DFT results

With r2SCAN meta-GGA, we obtain for wurtzite CdSe (P63mc) with In on 2.78% of the Cd sites (4.9×10²⁰ cm⁻³) (periodic array of neutral dopants, at the undoped r2SCAN+rVV10 lattice, site symmetry 3m) (remark: not checked against measurements) a mean nearest-neighbor distance of In of 2.631 Å, a shortest nearest-neighbor distance of In of 2.630 Å, a longest nearest-neighbor distance of In of 2.636 Å, a displacement of In from the lattice site of 0.00 Å and a mean nearest-neighbor distance of the replaced atom in the undoped host of 2.642 Å.
Calculations on crystalline Si3Ge (P-4m2) with 1.9×10²⁰ cm⁻³ of In impurities at 0.521% Si-site occupancy (ordered (non-random) alloy, ordered array of neutral dopants, site adjacent to 2 Si and 2 Ge atoms, undoped-host r2SCAN cell, site point group C2v) with r2SCAN meta-GGA (remark: not checked against measurements; another form is close in energy, and other methods may prefer it) yield a mean nearest-neighbor distance of In of 2.538 Å, a shortest nearest-neighbor distance of In of 2.522 Å, a longest nearest-neighbor distance of In of 2.554 Å, a displacement of In from the lattice site of 0.02 Å, a mean nearest-neighbor distance of the replaced atom in the undoped host of 2.379 Å and a mean linear lattice strain if the cell were freed of 0.073 %.